Simulation summary

PBEsol ΔSCF on r²SCAN+rVV10 geometries gives a surface Hf atom (bonded to 6 O and H; 1.2 Å below the adsorbate-free surface's top heavy atom) beside intact adsorbed Si2H6 on bare monoclinic HfO2(001) (coverage 0.95 per nm²) (remark: its lab check passed, but had no case like this; the surface is metastable, as it has a lower form; its calibration, in a metal, may not carry over; at best metastable, as a reacted form is lower; a bond of the surface opens; less sure for a transition metal in a compound) a Hf 4f7/2 core ionization energy (relative to the vacuum level of the surface with no adsorbate, calibrated using one experimental peak) of 21.76 eV.